DFT results

Within HSE06, MnFeGe (Pmmn) is found to have a net magnetization of 2.07 μB per atom. Within HSE06, the (100) surface plane of BaZnBiSb (No. 139) (t_film = 11.3 Å) is found to have a calculated VBM–CBM gap of 0.00 eV. Within HSE06, BaCa₄Se₅ (No. 12) is found to have a theoretical density of 4.070 g/cm3, an average nearest-neighbor distance of 2.969 Å, an a-axis length of 14.28 Å, a b of 4.297 Å, a length of lattice vector c of 10.58 Å and an angle between the a and c axes of the conventional cell of 119.5 deg. CoI₃ (No. 148) was studied in HSE12s+SOC, where its calculated minimum direct band gap equals 1.552 eV.